DFT results

Within HISS+SOC, a (100) slab of CuPd<sub>2</sub>Hf [I4/mmm, tetragonal] (d<sub>slab</sub> = 7.9 Å) is found to have a density of states within about 0.2 eV of the Fermi level of 0.536 states/eV per atom.
Within DFT-HSE06, the (10-10) surface of Mg3ZrCu4 [R-3m] (3.8 Å film) is found to have a density of states within about 0.2 eV of the Fermi level of 0.554 states/eV per atom.
A (100) slab of GaScY [P4/nmm, tetragonal] (d<sub>slab</sub> = 12.7 Å) was studied in DFT (LDA), where its density of states within about 0.2 eV of the Fermi level equals 1.601 states/eV per atom.
A (010) slab of CoNbB<sub>2</sub> [Pnma, orthorhombic] (d<sub>slab</sub> = 4.7 Å) was studied in HISS, where its density of states within about 0.2 eV of the Fermi level equals 0.358 states/eV per atom.
The (100) surface of La5Ir2Zn5 [C2/m] (5.7 Å film) was studied in HSE12s, where its density of states within about 0.2 eV of the Fermi level equals 0.602 states/eV per atom.
Within OFR2, the (0001) surface of Pt3In [P63/mmc] (11.5 Å film) is found to have a density of states within about 0.2 eV of the Fermi level of 0.915 states/eV per atom.
Within HSE12s, In<sub>4</sub>ScY<sub>3</sub> [P4/mmm, tetragonal] is found to have a density of states within about 0.2 eV of the Fermi level of 0.440 states/eV per atom.
Within DFT-r2SCAN, the (11-20) surface of In3Se [R-3m] (7.8 Å film) (remark: doubtful) is found to have a density of states within about 0.2 eV of the Fermi level of 0.310 states/eV per atom.
Within HSE03, a (100) slab of ScYSb [P4/nmm, tetragonal] (d<sub>slab</sub> = 4.3 Å) is found to have a density of states within about 0.2 eV of the Fermi level of 1.169 states/eV per atom.
A (110) slab of Ni<sub>4</sub>Pt<sub>4</sub>Fe [I4/mmm, tetragonal] (d<sub>slab</sub> = 11.1 Å) was studied in DFT-r2SCAN, where its density of states within about 0.2 eV of the Fermi level equals 0.794 states/eV per atom, its spin polarisation near the Fermi level equals -59.95 % and its largest spin moment on one atom equals 3.351 μB.
Within DFT-r2SCAN, the (10-10) surface of Mn6Ge2P [P-62m] (10.9 Å film) is found to have a density of states within about 0.2 eV of the Fermi level of 0.380 states/eV per atom, a spin polarisation near the Fermi level of -22.81 % and a largest spin moment on one atom of 3.750 μB.
Within DFT-HSE06, In<sub>4</sub>ZnCa<sub>5</sub> [P4/mmm, tetragonal] is found to have a density of states within about 0.2 eV of the Fermi level of 0.388 states/eV per atom.
A (101) slab of ZnRh<sub>4</sub>Hf<sub>5</sub> [P4/mmm, tetragonal] (d<sub>slab</sub> = 12.9 Å) was studied in DFT-r2SCAN, where its density of states within about 0.2 eV of the Fermi level equals 0.695 states/eV per atom.
Within DFT (LDA), CoIrGe<sub>2</sub> [P4/mmm, tetragonal] is found to have a density of states within about 0.2 eV of the Fermi level of 0.837 states/eV per atom, a mean Fermi velocity of 3.795 10⁵ m/s, a spin polarisation near the Fermi level of -7.77 % and a largest spin moment on one atom of 0.169 μB.
A (11-20) slab of SnScO<sub>2</sub> [R-3m, rhombohedral] (d<sub>slab</sub> = 9.6 Å) was studied in DFT-PBEsol, where its density of states within about 0.2 eV of the Fermi level equals 0.110 states/eV per atom.
Within r2SCAN+D3(BJ), a sheet of TaWS3Se [Pm] (2 layers) is found to have a density of states within about 0.2 eV of the Fermi level of 0.351 states/eV per atom.